Simulation summary

diamond-cubic Ge (space group Fd-3m), Y on Ge's site, at the measured lattice, charge 0, spin 1/2, about C3v symmetry, nucleus: Ge with 3 Ge at 2.41 to 2.61 Å and 1 Y at 2.69 Å, 3.51 Å from the atom with the most spin, mean of 3 alike | PBEsol on HSE06 geometries (remark: this charge is never the stable one; probably depends on the cell's size; sensitive to the k-mesh; the isotropic part lacks core polarization) | a_iso(⁷³Ge): -14.6 MHz | anisotropic ⁷³Ge hyperfine coupling constant b (A∥ = a + 2b): -1.95 MHz
diamond (C), O–Ge defect pair (O_C–Ge_C), charge +1, spin 1/2, about Cs symmetry, nucleus: Ge with 1 O at 1.77 Å and 3 C at 1.77 to 1.78 Å, part of the defect, 2.73 Å from the atom with the most spin | PBEsol on HSE06 geometries (remark: the isotropic part lacks core polarization) | a_iso(⁷³Ge): 0.62 MHz | anisotropic ⁷³Ge hyperfine coupling constant b (A∥ = a + 2b): -0.61 MHz
tetragonal GeO2, As–As defect pair (As_Ge–As_Ge), charge +1, spin 1/2, about C2v symmetry, nucleus: Ge with 6 O at 1.85 to 1.92 Å, 2.87 Å from the atom with the most spin | DFT-HSE06 (remark: this charge is never the stable one; the isotropic part lacks core polarization) | a_iso(⁷³Ge): -22.3 MHz | anisotropic ⁷³Ge hyperfine coupling constant b (A∥ = a + 2b): -0.06 MHz
zinc-blende SiGe (space group F-43m), Mn substituting for Si (Mn_Si), an ordered alloy, charge -1, spin 2, about Cs symmetry, nucleus: Ge with 3 Si at 2.37 to 2.39 Å and 1 Mn at 2.52 Å, 2.52 Å from the atom with the most spin | PBEsol on HSE06 geometries (remark: may be spin-contaminated; the isotropic part lacks core polarization) | a_iso(⁷³Ge): 9.73 MHz | anisotropic ⁷³Ge hyperfine coupling constant b (A∥ = a + 2b): 1.52 MHz
HfSiO4 (space group I41/amd), Ge on Hf's site, charge +1, spin 1/2, about C1 symmetry, nucleus: Ge with 6 O at 1.89 to 2.01 Å, part of the defect, 2.91 Å from the atom with the most spin | PBEsol on HSE06 geometries (remark: the isotropic part lacks core polarization) | a_iso(⁷³Ge): -0.18 MHz | anisotropic ⁷³Ge hyperfine coupling constant b (A∥ = a + 2b): 0.02 MHz
4H-SiC, Ge–B defect pair (Ge_Si–B_C), 4H polytype, charge +1, spin 1, on the hexagonal site of Si and the quasi-cubic site of C, about C1 symmetry, nucleus: Ge with 3 C at 1.94 to 1.96 Å and 1 B at 2.04 Å, part of the defect, 2.04 Å from the atom with the most spin | r2SCAN on HSE06 geometries (remark: the ground state is unsure; the isotropic part lacks core polarization) | a_iso(⁷³Ge): 4.40 MHz | anisotropic ⁷³Ge hyperfine coupling constant b (A∥ = a + 2b): -3.91 MHz
bixbyite Y2O3, Ge–Ge defect pair (Ge_Y–Ge_Y), charge -1, spin 1/2, on the Y site with 6 O at a mean 2.28 Å and the Y site with 6 O at a mean 2.28 Å, about C1 symmetry, nucleus: Ge with 3 O at 1.92 to 2.03 Å, part of the defect, 3.73 Å from the atom with the most spin | PBEsol on HSE06 geometries (remark: this charge is never the stable one; the isotropic part lacks core polarization) | a_iso(⁷³Ge): -2.44 MHz | anisotropic ⁷³Ge hyperfine coupling constant b (A∥ = a + 2b): -0.13 MHz
alpha-Al2O3, O–Ge defect pair (O_i–Ge_Al), charge 0, spin 1/2, about C1 symmetry, nucleus: Ge with 6 O at 1.83 to 2.03 Å, part of the defect, 2.77 Å from the atom with the most spin | DD-PBE0 on HSE06 geometries (remark: this charge is never the stable one; the isotropic part lacks core polarization) | a_iso(⁷³Ge): 8.90 MHz | anisotropic ⁷³Ge hyperfine coupling constant b (A∥ = a + 2b): 0.24 MHz
wurtzite AlN (space group P63mc), Mg–Ge defect pair (Mg_Al–Ge_Al), charge +1, spin 1/2, about Cs symmetry, nucleus: Ge with 4 N at 1.85 to 1.88 Å, part of the defect, 4.95 Å from the atom with the most spin | r2SCAN on HSE06 geometries (remark: the isotropic part lacks core polarization) | a_iso(⁷³Ge): 0.51 MHz | anisotropic ⁷³Ge hyperfine coupling constant b (A∥ = a + 2b): -0.12 MHz
m-ZrO2, Nb–Ge defect pair (Nb_Zr–Ge_Zr), charge 0, spin 1/2, about C1 symmetry, nucleus: Ge with 3 O at 1.84 to 1.86 Å, part of the defect and with the most spin | r2SCAN on HSE06 geometries (remark: this charge is never the stable one; the isotropic part lacks core polarization) | a_iso(⁷³Ge): -1010 MHz | anisotropic ⁷³Ge hyperfine coupling constant b (A∥ = a + 2b): -15.2 MHz